Crystal, Case, Functional, Remark, Quadrupole coupling C_Q of ⁷¹Ga [MHz], Field-gradient asymmetry η
a-InGaZnO4, "Ga atom (bonded to 4 O; 3.33 Å from the defect) at an O vacancy holding two H (charge 0; as two H on metals; the missing O was bonded to 1 Ga and 3 Zn; nearest metals Zn at 1.7 Å, Zn at 1.9 Å, Zn at 2.5 Å, Ga at 3.1 Å and In at 3.4 Å)", DFT (r2SCAN), "such values missed their lab check; a learned potential made the glass; the sign means little, as η is near 1", -8.7, 0.96